With r²SCAN, we obtain for Br diffusing interstitially in cubic NZr in Fm3̄m (in its equilibrium configuration Br kicks out a host N and occupies its site, at the rate-limiting transition state for 3D diffusion, Br coordinated by 4 N and 4 Zr, host N displaced off-lattice) a lower Br vibrational frequency ħω normal to the jump path in a rigid host lattice of 42 meV and an upper local-mode energy ħω_⊥ of bromine transverse to the path (frozen host) of 42 meV.
Calculations on Br migration by the interstitial mechanism in CoAl in Pm-3m (at the highest saddle for diffusion in three dimensions, Br next to 2 Co and 3 Al, host Al displaced off the lattice sites) with r²SCAN (remark: run without spin, though r2SCAN would give the crystal moments) yield a lower Br vibrational frequency ħω normal to the jump path in a rigid host lattice of 39 meV and an upper local-mode energy ħω_⊥ of bromine transverse to the path (frozen host) of 44 meV.